DFT results

| Formula | System | Method | Remark | Result |
|---|---|---|---|---|
| SiH3 adlayer/MoSi2(10-11) (hexagonal phase, Si-terminated) | 1.07 nm² cell | r2SCAN+rVV10//rev-vdW-DF2 | not checked against measurements | mean reaction energy per adsorbate for forming the adlayer from SiH4(g) and H2(g), at 0.9 nm⁻² -0.92 eV; mean reaction energy per adsorbate for forming the adlayer from SiH4(g) and H2(g), at 2.8 nm⁻² -0.78 eV; mean reaction energy per adsorbate for forming the adlayer from SiH4(g) and H2(g), at 3.7 nm⁻² -0.66 eV |
| Me-amd/Ru(10-15) adlayer system | 1.35 nm² cell, Me-amd: N,N'-dimethylacetamidinate | RPBE//rev-vdW-DF2 | not checked against measurements; at best metastable in rev-vdW-DF2; a forced packing, past saturation | average formation energy per adsorbate at a coverage of 5.9 nm⁻², relative to gas-phase CH4, NH3 and H2 8.00 eV |
| layer of adsorbed SiCl on Si-terminated C49 TiSi2(021) (lattice parameters a < c < b) | 1.36 nm² cell | r2SCAN+rVV10//rev-vdW-DF2 | not checked against measurements; the surface itself rearranges | average formation energy per adsorbate at a coverage of 5.2 nm⁻², relative to gas-phase SiH4, HCl and H2 -1.35 eV; average formation energy per adsorbate at a coverage of 8.1 nm⁻², relative to gas-phase SiH4, HCl and H2 -1.22 eV |
| an adlayer of atomic H on Mo(110) | 1.12 nm² cell | RPBE//rev-vdW-DF2 | at best metastable in rev-vdW-DF2 | adlayer formation energy per adsorbate at 22.3/nm², with gas-phase H2 as the reference state -0.30 eV; adlayer formation energy per adsorbate at 23.2/nm², with gas-phase H2 as the reference state -0.26 eV |